Simulation summary

formula	symmetry	case	theory	remark	result
ZnScAsSe	R3m	-	HSE06	without LO-TO splitting	highest phonon wavenumber at q = 0 (without LO–TO splitting) 273 cm-1
BaGa₂As₂	R3̄m	-	LDA	doubtful: it includes the strain energy of another functional's geometry	formation energy -0.61 eV/atom
KNa₂BP₂	I4/mmm	-	PBEsol	-	calculated energy band gap 1.74 eV
ZnV2O6	Amm2	-	PBEsol	-	effective mass of electrons 1.55 m0
Ag2HgPbTe4	I-42m	-	r2SCAN+SOC	-	formation energy -0.14 eV/atom
Ni₂AgZn	Fm3̄m	pressure: 16 GPa	HSE06	-	lowest zone-centre optic mode frequency (negative when imaginary) 199.7 cm-1
ordered Cd₀.₂Zn₀.₈S₀.₆Te₀.₄	R3m	pressure: 2 GPa	Stillinger-Weber (force field)	-	lowest zone-centre optic mode frequency (negative when imaginary) 43.03 cm-1
AgNb₂B₆	P6/mmm	-	LDA	-	calculated energy band gap 0.00 eV
MgScNS	P4/mmm	-	r2SCAN	-	cell length a 3.351 Å; cell parameter along the c axis 5.108 Å; crystallographic density Dx 3.338 g/cc; average distance from each atom to its closest neighbor 2.370 Å; S–neighbour distance averaged over the 6 closest atoms 2.431 Å
Mn₅Fe	P6̄2m	-	OFR2	-	calculated energy band gap 0.00 eV
AgCuCdSiSe4	I-4	-	r2SCAN+D3(BJ)	-	formation energy -0.43 eV/atom
B2 CoGa	Pm3̄m	(111) in-plane biaxial strain of +2%	N12-SX	-	calculated energy band gap 0.00 eV
BaGa₂Sn₃	P6/mmm	-	SevenNet-0 (machine-learned potential)	-	lowest zone-centre optic mode frequency (negative when imaginary) -29.10 cm-1
LaYCN₂O₂	P3m1	-	r2SCAN	-	cell length a 3.859 Å; cell parameter along the c axis 8.302 Å; crystallographic density Dx 4.651 g/cc; average distance from each atom to its closest neighbor 1.832 Å
RbTl₂NbSe₄	I4̄2m	pressure: 3 GPa	HSE06	-	volume 29.6 Å3/atom
Zr₂InS	R3m	-	PBEsol	without LO-TO splitting	highest phonon wavenumber at q = 0 (without LO–TO splitting) 388 cm-1
Ru3As7P5	P1	+3% uniaxial strain along [010], other dimensions held	PBEsol	-	lowest zone-centre optic mode frequency (negative when imaginary) 115.4 cm-1
Li₂SrO₂	P3̄m1	-	PBEsol	-	volume 11.8 Å3/atom
W₂IrRu	Cmmm	-	PET-MAD-S 1.6 (machine-learned potential)	-	lowest zone-centre optic mode frequency (negative when imaginary) 68.85 cm-1
ordered Cd₀.₅Zn₀.₅In₂O₄	F4̄3m	-	PBEsol	doubtful	static relative permittivity 11.7
magnesium acetylide	P4₂/mnm	-	r2SCAN+rVV10	-	volume 12.6 Å3/atom
TeO3	R-3c	-	HSE06	-	calculated min. direct gap 2.933 eV
ordered Mg₀.₈Hg₀.₂O	I4/m	-	PET-MAD-S 1.6 (machine-learned potential)	-	bulk modulus K 146 GPa
SnZrCl6	R-3	-	evGW0@r2SCAN	-	calculated min. direct gap 4.358 eV
Ti₄Ru₄C₃N	I4mm	-	r2SCAN	-	crystallographic density Dx 7.858 g/cc; average distance from each atom to its closest neighbor 2.045 Å; cell length a 4.216 Å; cell parameter along the c axis 15.36 Å; d_avg (Ru site to first-shell neighbours) 2.014 Å
CdSnSiO₅	C2/c	pressure: 4 GPa	M06-2X	-	calculated energy band gap 7.83 eV
BaMnWO₆	P312	uniaxially strained by +1% along [112̄0]	HSE06	-	magnetic moment per atom 0.33 μB/atom
CuNb₂S₅O	P1	uniaxially strained by +1.5% along [010]	HSE12s	-	electronic DOS in a window of about ±0.2 eV centered on the Fermi energy 0.205 states/eV per atom; strain energy Es 0.756 meV atom⁻¹; σ (uniaxial, tension positive) 0.785 GPa
Hf2PtNi	Amm2	-	HSE06	doubtful: it includes the strain energy of another functional's geometry	formation energy -0.86 eV/atom
AuAgSn₄	P2/m	-	LDA (VWN)	-	electronic DOS in a window of about ±0.2 eV centered on the Fermi energy 0.452 states/eV per atom
Ca₂SnTe₃	P3̄m1	-	PBEsol	-	hole effective mass mh* harmonically averaged over directions 0.306 m0; G_Hill 24.95 GPa; Young's modulus (Voigt–Reuss–Hill average) 62.52 GPa; elastic constant C11 72.10 GPa; elastic constant C12 20.92 GPa
Ti₃MnAu₈	Immm	-	MACE-MPA-0 (machine-learned potential)	-	volume 17.2 Å3/atom